Calculated properties

| Compound | Case | Theory | Remark | Result |
|---|---|---|---|---|
| thermal atomic layer deposition of CoSi2 on Co/Si-terminated CoSi2(110) using Co(Me-amd)2 followed by SiH4 | doses: 10 Pa for 2 s then 100 Pa for 10 s, with 5 s purges, Me-amd: N,N'-dimethylacetamidinate | a mean-field microkinetic model on rev-vdW-DF2 (worse than guessing on published processes) | this model missed its lab check; the model has no sink for the precursor's carbon, so any that stays limits growth; no growth of CoSi2, with solid C favoured; that may be false, as this functional puts deposition too far uphill | net Co growth per cycle (200 °C) 0.00 atoms/nm²; net Si growth per cycle (200 °C) 0.00 atoms/nm²; net Co growth per cycle (300 °C) 0.0054 atoms/nm²; net Si growth per cycle (300 °C) 0.011 atoms/nm²; net Co growth per cycle (400 °C) 0.00 atoms/nm²; net Si growth per cycle (400 °C) 0.00 atoms/nm² |
| thermal ALD of Co on Co(0001) from Co(Me-amd)2, then O2 | doses: 10 Pa for 2 s then 100 Pa for 10 s, with 5 s purges, Me-amd: N,N'-dimethylacetamidinate | a mean-field microkinetic model on RPBE//rev-vdW-DF2 (worse than guessing on published processes) | this model missed its lab check; the growth of metal is probably false, as such processes give oxides; the model has no sink for the precursor's carbon, so any that stays limits growth; saturation is unsure, as dense layers rebuild the surface; no growth of Co, with solid Co3O4 favoured; that may be false, as this functional puts deposition too far uphill | net Co growth per cycle (100 °C) 0.00 atoms/nm²; net Co growth per cycle (200 °C) 0.00 atoms/nm²; net Co growth per cycle (300 °C) 0.00 atoms/nm²; net Co growth per cycle (400 °C) 0.00 atoms/nm² |